Computed values

We ran r²SCAN molecular dynamics on the recoil ejection of MoBr from the surface of molybdenum (110) (clean starting surface, added bromine coverage 3.6 nm⁻²) (kick along the outward normal to the group MoBr as a whole with ligands that it shared with its neighbours, which has 10 Mo-Mo and 2 Br-Mo bonds to the surface and whose Mo lies 2.07 Å below the highest atom, 0.84 nm² cell at 0 K) (remark: this method missed its lab check on differences between elements' cohesive energies; the threshold for a recoil of one of its atoms alone could be quite different) and found that its critical recoil energy is 9.49 eV and its ratio of the recoil energy threshold to the removal energy with atoms held fixed is 1.14.

We ran HSE06 ΔSCF on r²SCAN+rVV10 geometries on a Cl atom (bonded to Cl, and to Hf of the surface) of intact adsorbed Cl2 on surface-fluorinated monoclinic HfO<sub>2</sub>(001) bearing 7.6 bridging fluorine atoms per square nanometer (surface coverage 0.95 nm⁻²) (remark: not checked against measurements; one of several forms of this termination; the surface is metastable, as it has a lower form; less sure, as electrons probably drifted into a level that the hole pulls down) and found that its Cl 2p3/2 binding energy shift relative to Cl bonded to Cl in gas-phase Cl<sub>2</sub> is -0.76 eV.

When an ordered alloy formed by replacing 1 out of every 8 N atoms with O in aluminium nitride (P6<sub>3</sub>mc) (wurtzite, charge-neutral Al<sub>8</sub>N<sub>7</sub>O supercell, space group P1, uniaxial tension along [0001], other stresses relaxed) is calculated with HSE06 on r²SCAN geometries (remark: the cell distorts with no load, and only one orientation of that was followed; a metastable form, as the cell has a lower one with no load; on a coarse k-mesh that may miss the band edges), the HOMO–LUMO gap at the maximum r2SCAN stress (zero if the dopant introduces carriers) is 0.00 eV.

We ran HSE06 on Ag on Hf's site in HfZrO4 (Pc) (polar orthorhombic phase, Hf and Zr in alternate (001) planes, charge 0, spin 1/2, about C1 symmetry, nucleus: Zr with 7 O at 2.02 to 2.27 Å, 2.1 Å from the atom with the most spin) and found that its N↑ − N↓ in the atom's Voronoi cell is -0.015 electrons, its N<sub>s</sub>↑ − N<sub>s</sub>↓ in the atom's PAW sphere is -0.003 electrons, its spin-up minus spin-down p occupation in the atom's PAW sphere is -0.001 electrons and its d-projected spin magnetization within the atom's PAW sphere is -0.011 electrons.

We ran PW6B95-D3(BJ)//ωB97X-D3(BJ) on an intermediate of the gas-phase silylation Pt(CH3)2(cod) + Si2Cl6 → Pt(SiCl3)(CH3)(cod) + SiCl3CH3 (singlet, whose only reacting bonds are the old Pt-C and the new Pt-Si; cod: 1,5-cyclooctadiene) (remark: not checked against measurements) and found that its enthalpy change from the free reactants at 298 K is -82.1 kJ/mol.

When Te on As's site next to Zn on Ga's site in zinc-blende GaAs (F-43m) (charge 0, atom: As with 1 Zn at 2.41 Å and 3 Ga at 2.43 Å, 2.4 Å from the defect) is calculated with r²SCAN ΔSCF (remark: such values missed their lab check; one k-point can split like atoms by about 0.3 eV), the As 3d core-level binding energy shift from the defect-free crystal is -0.26 eV, the As 3d initial-state CLS vs. defect-free bulk is -0.30 eV and the screening contribution to the As 3d binding-energy shift with respect to the pristine crystal is 0.04 eV.

We ran r²SCAN on a Zn atom (bonded to 4 O; to 5 O without the defect; 3.26 Å from the defect) at interstitial H (charge -1; as H on metal; nearest metals Zn at 1.7 Å, In at 1.8 Å, Zn at 2.7 Å, Zn at 2.8 Å and Zn at 3.0 Å) in amorphous indium gallium zinc oxide with an atomic ratio of In:Ga:Zn = 2:1:3 (remark: not checked against measurements; a learned potential made the glass; usually not the lowest form at this charge; includes a lasting rearrangement of the glass; without the cell's charged background, about 0.2 eV higher per unit of positive charge; with the core hole its sign may differ) and found that its initial-state Zn 1s binding energy relative to the average for zinc in the defect-free film is 0.09 eV and its Zn 1s binding energy shift in the initial-state approximation, relative to the same atom without the defect is 0.33 eV.

When a defect pair of an aluminum substitutional on zinc and a lithium substitutional on zinc (Al<sub>Zn</sub>–Li<sub>Zn</sub>) in indium gallium zinc oxide (P2/m) (Ga and Zn ordered in rows, charge +1, spin 1/2, about C1 symmetry, nucleus: Ga with 4 O at 1.84 to 1.89 Å, 2.63 Å from the atom with the most spin) is calculated with PBEsol on HSE06 geometries, the ⁶⁹Ga quadrupole coupling constant is -8.32 MHz and the N↑ − N↓ in the atom's Voronoi cell is -0.002 electrons.

When a rhodium substitutional on silicon (Rh<sub>Si</sub>) in 4H-carborundum (4H polytype, +1 charge state at the silicon h site) is calculated with PBEsol (partly with r²SCAN force constants) + T-matrix (remark: not checked against measurements; the defect's scattering is probably a little low; a charged defect's resonance can depend on the cell's size; from a small supercell, whose images affect the defect strongly), the lowest resonant phonon-scattering frequency, sharp or broad, from the scattering phase shifts is 4.2 THz.

We ran r²SCAN on an O atom (bonded to 4 Zn; 3.35 Å from the defect) at an O vacancy with one H 2.1 Å away (charge -1; as H on metal; the missing O was bonded to 1 Ga and 2 Zn; the metals nearest to the vacant site are Ga at 1.4 Å, Zn at 1.7 Å, Zn at 1.7 Å, Zn at 2.9 Å and Ga at 3.2 Å) in Ga-Zn-O in the amorphous phase (Ga:Zn at. ratio 1:5) (remark: such values missed their lab check; a learned potential made the glass; metals trap two of the electrons, and in HSE06 such forms are almost never as stable as charge +1) and found that its ¹⁷O NMR quadrupolar coupling parameter C_Q is -2.69 MHz and its η<sub>Q</sub> is 0.49.

When the recoil ejection of Co from the surface of bare (0001) face of Co (single trajectory, 7.9 eV given to the Co atom on top of the slab (9 Co-Co bonds to the surface), directed 25° off the outward normal along a random unobstructed azimuth, 0.63 nm² lateral cell, 0 K) is calculated with r²SCAN molecular dynamics, the Co height change z(11.99 fs) − z(0) is 0.54 Å, the Co height change z(23.29 fs) − z(0) is 1.04 Å, the Co height change z(35.24 fs) − z(0) is 1.53 Å, the Co height change z(48.07 fs) − z(0) is 2.01 Å, the Co height change z(64.56 fs) − z(0) is 2.56 Å and the Co height change z(80.36 fs) − z(0) is 3.00 Å.

We ran r²SCAN+rVV10 on the band of the bend of OH bonded to Si (mixed with the motion of the slab's own bonds; Si-O stretch of OH bonded to Si; the lower in wavenumber of 2 such; 2 modes per cell) at the reacting site after the step O-H* + HfCl4 → O-HfCl3* + HCl on α-cristobalite SiO<sub>2</sub>(101) with a single-silanol density of 4.9 nm⁻² (1.6 nm² surface cell) (remark: not checked against measurements; the product may have lower forms; less sure, as it couples to atoms that were held) and found that its infrared intensity per cell for polarization perpendicular to the surface is 110 km/mol.

We ran harmonic transition-state theory on rev-vdW-DF2 on the reaction SiHCl3* → SiCl3* + H* on Co/Si-terminated CoSi(100) precovered with 8.5 Cl per nm² (1.17 nm² cell) (remark: this method missed its lab check on clean surfaces' barriers; the layer rearranges into a higher form than its reference, and a lower one may exist; any barrier to entering the layer is left out; may be too fast, as any rise to the separated fragments isn't counted) and found that its log10 γ (reaction probability per gas-phase collision with the surface, no blocking by the layer, 300 °C) is -17.7.

We ran optB86b-vdW on r²SCAN geometries on vacancy-mediated platinum diffusion in zirconium(IV) carbide (Fm-3m) (substitutional on the C site, paired with a C vacancy, chemical potentials limited by the elemental phases or spontaneous vacancy formation, competing compounds neglected) (remark: the same calculation in r2SCAN missed its lab check; diffusion in real samples may be far faster) and found that its Q with thermal equilibrium vacancies (Zr-rich limit) is 3.22 eV and its Q with thermal equilibrium vacancies (C-rich limit) is 4.40 eV.

When Sn on Y's site in cubic Y2O3 (Ia-3) (charge 0, spin 1/2, on the Y site with 6 O at a mean 2.28 Å, about S6 symmetry, nucleus: Sn with 6 O at 2.27 to 2.28 Å, part of the defect and with the most spin) is calculated with DD-PBE0 on HSE06 geometries (remark: this charge is never the stable one), the N↑ − N↓ in the atom's Voronoi cell is 0.348 electrons.

When a defect pair of substitutional silicon and a lattice vacancy (Si<sub>C</sub>–V<sub>C</sub>) in diamond (carbon) (charge +1, spin 1/2, about C2h symmetry, nucleus: C with 4 C at 1.53 to 1.54 Å, 2.46 Å from the atom with the most spin, mean of 4 alike) is calculated with r²SCAN on HSE06 geometries, the N↑ − N↓ in the atom's Voronoi cell is 0.018 electrons.

We ran BEEF-vdW on rev-vdW-DF2 geometries on an ordered monolayer of the sulfonic acid C18H38O3S (R-SO3H → RSO3* + H*, R = octadecyl, H* on a surface anion) on bare La<sub>2</sub>O<sub>3</sub>(0001) in its hexagonal polymorph (packing density 2.99 molecules/nm², 2 per supercell) (remark: not checked against measurements; includes a rearrangement of the surface) and found that its reaction energy per molecule relative to the uncoated surface and gas-phase molecules (negative = favorable) is -3.42 eV.

We ran optB88-vdW//rev-vdW-DF2 on the reaction MoF* → Mo* + F* on Si-terminated Mo3Si(110) precovered with 5.9 F per nm² (1.35 nm² cell) (remark: the same calculation in rev-vdW-DF2 missed its lab check on clean surfaces' barriers; the barrier may be too high, as the path starts above the reactants' lowest state; the layer rearranges into a higher form than its reference, and a lower one may exist) and found that its transition-state destabilisation relative to the clean surface, both energies referenced to the gas (positive = less stable) is 0.78 eV.

When a Zn atom (bonded to 3 O and 1 H; to 4 O without the defect; 1.72 Å from the defect) at an O vacancy holding one H (charge +1; as H on metal; the missing O was bonded to 1 In and 3 Zn; nearest metals Zn at 1.9 Å, Zn at 1.9 Å, In at 2.4 Å, Zn at 2.8 Å and In at 3.0 Å) in In-Zn-O in the amorphous phase (In:Zn at. ratio 1:2) is calculated with LAK on r²SCAN geometries (remark: such values missed their lab check; a learned potential made the glass; includes a lasting rearrangement of the glass), the ⁶⁷Zn C_Q is 17.4 MHz.

When Al(C2H5)3 adsorbed on Al-terminated Al3Ti(110) precovered with 7.1 Br per nm² (1.4 nm² cell) is calculated with optB88-vdW//rev-vdW-DF2 (remark: the same calculation in rev-vdW-DF2 missed its lab check on clean surfaces; the surface itself rearranges; the layer has a lower arrangement that the search missed; the search may have missed a lower arrangement of the layer; may include a further rebuilding of the surface), the E<sub>ad</sub> (negative = bound) is -0.92 eV.

We ran RPBE//rev-vdW-DF2 on Zr(CH3O) adsorbed on Si-terminated ZrSi2(021) (axes c < a < b) (remark: the same calculation in rev-vdW-DF2 missed its lab check) and found that its formation energy ΔE<sub>f</sub> with respect to solid zirconium and gaseous CH<sub>4</sub>, H<sub>2</sub>O and H<sub>2</sub> is -0.99 eV.

When an erbium substitutional on aluminum (Er<sub>Al</sub>) in α-aluminium trifluoride (R-3c) is calculated with r²SCAN with HSE06 band edges + a polaron self-interaction correction (remark: such peaks were too low in GaN), the free-to-bound emission peak (radiative electron capture, initial q = +1) is 6.08 eV.

We ran DD-PBE0 on the H_i defect in amorphous In-Ga-Sn-Zn oxide (In:Ga:Sn:Zn = 2:1:1:2) (Fermi level at the conduction band edge, relative to ½H<sub>2</sub>) (remark: a learned potential made the glass; not checked against measurements) and found that its standard deviation of the formation energy over sites, charge state +1 is 0.23 eV and its standard deviation of E<sub>form</sub> across sites for q = -1 (only the hydride included at q = -1) is 0.30 eV.

When the reaction SiH<sub>3</sub>Cl* → SiH<sub>3</sub>* + Cl* on Si-terminated TaSi<sub>2</sub>(10-12) precovered with 3.9 N(CH<sub>3</sub>)<sub>2</sub> per nm² (supercell area of 1.53 nm²) is calculated with RPBE//rev-vdW-DF2 (remark: a pose with a barely broken bond is lower; an adsorbed state may be short-lived; the layer rearranges into a higher form than its reference, and a lower one may exist; the reactant is unbound in this method, so this means little), the activation barrier relative to the adsorbed reactant is 2.00 eV.

We ran r²SCAN on interstitial H paired with Ti substituting for Rh in elemental rhodium (Fm-3m) (108 atoms in the defect-free supercell) and found that its Ti–H distance in the lowest-energy configuration found is 3.31 Å.

We ran rev-vdW-DF2 on SiH4 adsorbed on Si/Ti-terminated C54-TiSi2(131) (axes a < b < c) (remark: this method missed its lab check on binding energies; some starts fell apart, so it may be short-lived) and found that its G<sub>ads</sub> (harmonic), 10 Pa, 200 °C is 0.03 eV, its G<sub>ads</sub> (harmonic), 10 Pa, 300 °C is 0.26 eV and its G<sub>ads</sub> (harmonic), 10 Pa, 400 °C is 0.49 eV.

When Sc/Cl co-doped Hf<sub>0.5</sub>Zr<sub>0.5</sub>O<sub>2</sub> (antipolar o-phase, Pbca, 6.25% Sc on cation sites, 3.12% Cl on anion sites) (fully relaxed Hf<sub>15</sub>Zr<sub>15</sub>Sc<sub>2</sub>O<sub>62</sub>Cl<sub>2</sub> supercell, one special quasi-random structure) is calculated with r²SCAN+rVV10 (remark: not checked against measurements), the ΔE vs. Pca2_1 is -17.7 meV per formula unit.

We ran RPBE on a single Rh atom adsorbed at the B step edge (triangular microfacet) of Ag(111) (remark: the same calculation in r2SCAN+rVV10 missed its lab check on metal adatoms; the adatom is metastable, as it's lower once it enters or rearranges the surface) and found that its atomic adsorption energy at the ascending step edge, relative to the free atom (negative if bound) is -3.105 eV.

When the reaction N2H4 → NHNH2* + H* (dissociative adsorption) on clean (10-10) facet of wurtzite-phase ZnO (1.34 nm² supercell) is calculated with rev-vdW-DF2//r²SCAN+rVV10 (remark: not checked against measurements), the energy of adsorption before reaction, with negative values for bound states is -1.82 eV and the reaction energy relative to the separated reactants is -1.55 eV.

We ran RPBE on a Pt monomer on Al(100) (remark: the same calculation in r2SCAN+rVV10 missed its lab check on barriers; the adatom is partly embedded, or the surface buckles under it) and found that its E<sub>a</sub> for hopping along the fast-diffusion direction is 1.961 eV.

We ran transition-state theory on rev-vdW-DF2//r²SCAN+rVV10 on the reaction Bi (adatom) + As (top layer) → Bi (top layer) + As (adatom) (an adatom's exchange into the top layer) on clean (110) face of InAs (1.57 nm² supercell) (remark: not checked against measurements) and found that its log10[k(400 °C)/s⁻¹] is 7.0, its log10[k(550 °C)/s⁻¹] is 8.0 and its log10[k(700 °C)/s⁻¹] is 8.7.

When a Ga atom (bonded to 4 O at 1.81 to 1.91 Å) in Ga-Zn-O in the amorphous phase (Ga:Zn at. ratio 1:1) (quenched, defect-free, sample ID 4) is calculated with LAK on r²SCAN geometries (remark: such values missed their lab check; a learned potential made the glass), the ⁷¹Ga quadrupole coupling constant (C_Q) is 18.7 MHz.